DFT results

formula & system & functional & remark & result & expt. \\
\hline
Ir2Si deposited on 6H-SiC(0001) & - & r2SCAN with HSE06 band edges & this method failed its lab check & electron barrier 1.46 eV; hole barrier 1.45 eV & - \\
PdCoO2 deposited on InAlP2(001) & - & r2SCAN with HSE06 band edges & this method failed a lab check: a barrier's change between two contacts on one III–V crystal; this method failed a lab check: a barrier's change between two nitrides or other such compounds on Si or Ge & electron barrier 1.20 eV; hole barrier 1.03 eV & - \\
GaN/a-B0.6Sc0.4O1.5 interface & - & r2SCAN with hybrid band edges & a learned potential made the glass; this method failed a lab check: barrier for electrons & electron barrier 3.169 eV & - \\
Fm-3m Pd(100) on Pmc21 AlInN2(010) [wurtzite (10-10)] & - & r2SCAN+rVV10 with HSE06 band edges & this method failed a lab check: a barrier's change between two metals on one substrate & electron barrier 1.18 eV; hole barrier 1.33 eV & - \\
Mo_Ni at the B-type NiSi2(111)/Si(111) interface & 1.95×10¹⁴/cm² & HSE06 & another sort of site lies lower; a nearly equal site gives another shift; a lone dopant may differ; an idealized interface; the same calculation in r2SCAN failed its lab check & electron barrier 0.28 eV; hole barrier 0.87 eV & - \\
I4/mmm In(001) contact on F-43m AlP(110) & - & r2SCAN+rVV10 with HSE06 band edges & this method failed a lab check: a barrier's change between two metals on one substrate & electron barrier 0.82 eV; hole barrier 1.45 eV & - \\
P63/mmc Ta3AlC2(0001) contact on F-43m GaN(111)A & - & r2SCAN+rVV10 with HSE06 band edges & this method failed a lab check: a barrier's change between two metals on one substrate & electron barrier 0.83 eV; hole barrier 2.17 eV & - \\
Pm-3m TbHg(100) on Cmc21 Rb2Se3(010) & - & r2SCAN+rVV10 with HSE06 band edges & this method failed a lab check: a barrier's change between two metals on one substrate; 4f levels left out & electron barrier 0.32 eV; hole barrier 1.22 eV & - \\
P63/mcm Nb5N6(10-12) contact on R-3c AlF3(01-12) & - & r2SCAN+rVV10 with HSE06 band edges & this method failed a lab check: a barrier's change between two metals on one substrate & electron barrier 3.20 eV; hole barrier 7.54 eV & - \\
Fm-3m Rh(111) on Imma SiB3(110) & - & r2SCAN+rVV10 with HSE06 band edges & this method failed a lab check: a barrier's change between two metals on one substrate & electron barrier 0.90 eV; hole barrier 1.29 eV & - \\
Fm-3m LaSe(100) contact on P-421m BaSe3(100) & - & r2SCAN+rVV10 with HSE06 band edges & this method failed a lab check: a barrier's change between two metals on one substrate & electron barrier 1.16 eV; hole barrier 0.70 eV & - \\
WSi2 deposited on Si(110), with interfacial La & - & r2SCAN with HSE06 band edges & this method failed its lab check & electron barrier 0.46 eV; hole barrier 0.66 eV & - \\
C2/m TaAs2(20-1) on P63/mmc Sc2O2S(0001) & - & r2SCAN+rVV10 with HSE06 band edges & this method failed a lab check: a barrier's change between two metals on one substrate & electron barrier 1.01 eV; hole barrier 2.23 eV & - \\
Ta2AlC deposited on Ge(110) & - & r2SCAN with HSE06 band edges & this method failed its lab check & electron barrier 0.29 eV; hole barrier 0.36 eV & - \\
P6/mmm CoSn(10-10) contact on P63/mmc AgAlO2(11-20) & - & r2SCAN+rVV10 with HSE06 band edges & this method failed a lab check: a barrier's change between two metals on one substrate & electron barrier 0.74 eV; hole barrier 2.14 eV & - \\
VRh deposited on H-terminated diamond(110) & - & r2SCAN with HSE06 band edges & this method failed its lab check & electron barrier 4.77 eV; hole barrier 0.53 eV & - \\
PdZn deposited on AlGaN2(000-1) & - & r2SCAN with HSE06 band edges & this method failed its lab check & electron barrier 2.78 eV; hole barrier 1.41 eV & - \\
Ti5Si3 deposited on AlSb(001) & - & r2SCAN with HSE06 band edges & this method failed a lab check: a barrier's change between two contacts on one III–V crystal; this method failed a lab check: a barrier's change between two nitrides or other such compounds on Si or Ge & electron barrier 1.01 eV; hole barrier 0.56 eV & - \\
Ir deposited on Si(110) & - & r2SCAN with HSE06 band edges & - & electron barrier 0.62 eV; hole barrier 0.50 eV & Ir on Si: Schottky barrier for electrons 0.77 eV (300 K, n-type; average where reported values spread), Schottky barrier for holes 0.25 eV ((001) face, laterally homogeneous, image-force corrected, I/V) \\
Cu(001) bonded to monoclinic tungsten trioxide-type WO3(010) & - & r2SCAN+rVV10 with HSE06 band edges & - & electron barrier 0.03 eV & - \\
Zr2Si deposited on Si(001), with interfacial Sn & - & r2SCAN with HSE06 band edges & this method failed its lab check & electron barrier 0.35 eV; hole barrier 0.76 eV & - \\
Pm-3m Cu3Au(100) contact on P63/mmc SrCuAs(10-10) & - & r2SCAN+rVV10 with HSE06 band edges & this method failed a lab check: a barrier's change between two metals on one substrate & electron barrier 0.57 eV; hole barrier -0.04 eV & - \\
P63/mmc Be(0001) contact on I-42d AgGaTe2(110) & - & r2SCAN+rVV10 with HSE06 band edges & this method failed a lab check: a barrier's change between two metals on one substrate & electron barrier 0.22 eV; hole barrier 0.83 eV & - \\
Pm-3m HoMg(100) contact on P-1 CaGe2O5(010) & - & r2SCAN+rVV10 with HSE06 band edges & this method failed a lab check: a barrier's change between two metals on one substrate; 4f levels left out & electron barrier 0.30 eV; hole barrier 4.36 eV & - \\
Fm-3m Al(111) contact on P63mc ZnS(0001)A [4H polytype] & - & r2SCAN+rVV10 with HSE06 band edges & this method failed a lab check: a barrier's change between two metals on one substrate & electron barrier 1.51 eV; hole barrier 1.93 eV & Al on ZnS: Schottky barrier for electrons 0.8 eV (300 K, vacuum cleaved, photoresponse) \\
Ni3B deposited on diamond(110) & - & r2SCAN with HSE06 band edges & this method failed its lab check & electron barrier 4.25 eV; hole barrier 1.05 eV & - \\
Fm-3m TbTe(100) contact on P-3m1 SnS2(0001) & - & r2SCAN+rVV10 with HSE06 band edges & this method failed a lab check: a barrier's change between two metals on one substrate; 4f levels left out & electron barrier 0.29 eV; hole barrier 1.99 eV & - \\
I4/mmm TiAl3(112) contact on R3c LiTaO3(11-20) & - & r2SCAN+rVV10 with HSE06 band edges & this method failed a lab check: a barrier's change between two metals on one substrate & electron barrier 0.79 eV; hole barrier 4.46 eV & - \\
NbCr2 on O-terminated diamond(001) & - & r2SCAN with HSE06 band edges & this method failed its lab check & electron barrier 3.07 eV; hole barrier 2.23 eV & - \\
WSi2(110)/Si(111) interface with C substituted for Si & 1.95×10¹⁴/cm² & HSE06 & a lone dopant may differ; an idealized interface; the same calculation in r2SCAN failed its lab check & electron barrier 0.88 eV; hole barrier 0.28 eV & - \\
TiTe2/single-layer PtTe2 contact & - & r2SCAN+rVV10 with HSE06 band edges & this method failed a lab check: a barrier's change between two contacts, against spectra & electron barrier 0.829 eV; hole barrier -0.178 eV & - \\
Fm-3m Co(111) contact on P-3m1 La2O3(0001) & - & r2SCAN+rVV10 with HSE06 band edges & this method failed a lab check: a barrier's change between two metals on one substrate & electron barrier 1.78 eV; hole barrier 3.49 eV & - \\